DFT results

Task: estimate the HSE result for a S_Sn× center in a sheet of ZrSnS4 (supercell size: 36 atoms, reference: pure elements).
Answer: E_f 3.2 eV

Q: What does LDA give for a V_Pb× center in PbCd2STe2 [P3m1, No. 156] (supercell size: 24 atoms, reference: pure elements) (remark: doubtful: it includes the strain energy of another functional's geometry)?
A: The E_f is 2.3 eV.

Q: What does r2SCAN+rVV10 give for a neutral Sn-on-W antisite (next to 1 S and 5 Se) in W3SnS4Se4 [Pm] (24-atom cell, from the pure elements)?
A: The E_f is 3.9 eV.

Q: What does r²SCAN give for a neutral Co vacancy (site 5 of 5) in TiTaRuCo5 [Pmm2] (32-atom cell, from the pure elements) (remark: doubtful: the cells may be in different spin or electronic states, so their differences needn't come from the stated change)?
A: The E_f is -0.1 eV.

Task: estimate the r²SCAN result for a V_Pd× center in Sc3RuPd2 [P4/mmm, No. 123] (supercell size: 24 atoms, reference: pure elements).
Answer: E_f 2.3 eV

Task: estimate the SOGGA result for a V_W× center (site 1 of 2) in ordered Ta0.5Nb0.5WCo6 [P3m1, No. 156] (supercell size: 48 atoms, reference: pure elements) (remark: doubtful: it includes the strain energy of another functional's geometry).
Answer: E_f 4.8 eV

Q: What does LDA give for an Al_i× center in La2Ir3PdAl4 [P-4m2, No. 115] (supercell size: 40 atoms, reference: pure elements) (remark: doubtful: it includes the strain energy of another functional's geometry)?
A: The E_f is 1.6 eV.

Q: What does r²SCAN give for a V_Zn× center (site 2 of 5) in ordered Mg0.125Cd0.25Zn0.625O [Pm, No. 6] (supercell size: 32 atoms, reference: pure elements)?
A: The E_f is 5.9 eV.